Calculations on the (101) surface of U4Al7Si5 in I4/mmm, no. 139 (outermost layer a half-occupied layer of Al2Si2, subsurface U2Al) with r2SCAN yield a work function φ of 3.85 eV.
Calculations on a neutral Ge vacancy in Ca5Ge4 in C2/m (site 4i at 0.39 0 0.39, Ge-rich) with r2SCAN yield a formation energy without structural relaxation of 2.03 eV.
With r²SCAN with HSE06 band edges, we obtain for an As-on-F antisite in BaZnAsF in P4/nmm, no. 129 a no. of unpaired electrons for defect charge +1 of 1 and a no. of unpaired electrons for defect charge 0 of 0.00.
Calculations on VMo2O6 in P4_2/mnm, no. 136 with r2SCAN yield a V–O nearest-neighbor distance of 1.86 angstrom and a Mo–O nearest-neighbor distance of 1.97 angstrom.
Calculations on a vacancy on the La sublattice in La10Se19 in P4_2/n, no. 86 (Wyckoff position 8g (0.05, 0.15, 0.9), chemical potential limit giving the lowest defect formation energy) with r²SCAN+rVV10 with HSE06 band edges yield a midgap formation energy of 1.75 eV.
Calculations on interstitial Zn diffusion in BiZn2O2(PO4) in Pnma, no. 62 (ion charge: 2, path: the easiest) with HSE06 on a learned potential's paths yield a diffusion energy barrier of 0.56 eV.
With HSE06, we obtain for the (100) surface of Ca3Ga2N4 in C2/c, no. 15 (outermost layer a half-occupied layer of Ca, subsurface CaN, from the bulk band edges) an ionisation energy of 2.38 eV.
With HSE06, we obtain for the (110) surface of beta-lead(II) tellurite (outermost layer a half-occupied layer of Pb2Te2, subsurface 2 O, from the bulk band edges) an EA of 2.57 eV.
Calculations on the (010) surface of SrFe3(PO4)3 in Imma, no. 74 (outermost layer a half-occupied layer of O, subsurface a half-occupied layer of SrPO2, a half-occupied layer of O and FeO2) with r²SCAN+U yield a shift of the outer O atoms toward the vacuum, relative to the slab midplane of -0.23 angstrom.
With r2SCAN, we obtain for the (110) surface of Nb3Al2C in P4132 (ending in 2 Nb over 2 Al) a surface formation energy of 2.38 J/m^2.
Calculations on the (001) surface of Cu2ZnSiTe2S2 in C2 (ending in half a plane of Zn over Te, from the bulk band edges) with HSE06 yield an ionisation energy of 5.57 eV.
With HSE06, we obtain for the As self-interstitial in Mg2AsN3 in Cmc2_1, no. 36 (remark: further charges may be stable) a transition level (+3/+1) above Ev of 1.63 eV, a transition level (+3/+1) below Ec of 2.47 eV, a transition level (+1/-1) above Ev of 2.65 eV and a transition level (+1/-1) below Ec of 1.45 eV.